r2SCAN meta-GGA run on 4H-silicon carbide, complex formed by a boron dopant on a silicon site and a nitrogen dopant on a carbon site (B_Si–N_C), 4H polytype, charge 0, C3v symmetry, atom: the defect's N, with 3 Si as neighbours finished: Einstein wavenumber ν̃_E in the stiffest direction with the remaining atoms held fixed = 713 cm^-1, Einstein wavenumber along the intermediate principal axis (all other atoms fixed) = 707 cm^-1, Einstein wavenumber along the softest principal axis (all other atoms fixed) = 460 cm^-1
HSE06 at r²SCAN's lattice run on alpha-quartz silica, fluorine dopant on an oxygen site (F_O), charge -1, C1 symmetry, atom: the defect's F, with 1 Si as neighbours finished: Einstein wavenumber ν̃_E in the stiffest direction with the remaining atoms held fixed = 542 cm^-1
RPBE at r²SCAN's lattice run on monoclinic HfO2 [P21/c], interstitial Li, charge +1, C1 symmetry, atom: the defect's Li, with 5 O and 2 Hf as neighbours finished: Einstein wavenumber ν̃_E in the stiffest direction with the remaining atoms held fixed = 694 cm^-1
r2SCAN meta-GGA run on Si (silicon), complex formed by interstitial oxygen and interstitial oxygen (Oᵢ–Oᵢ), charge 0, Cs symmetry, atom: the other of the defect's two O, with 2 Si as neighbours finished: Einstein wavenumber ν̃_E in the stiffest direction with the remaining atoms held fixed = 915 cm^-1, Einstein wavenumber along the intermediate principal axis (all other atoms fixed) = 460 cm^-1, Einstein wavenumber along the softest principal axis (all other atoms fixed) = 183 cm^-1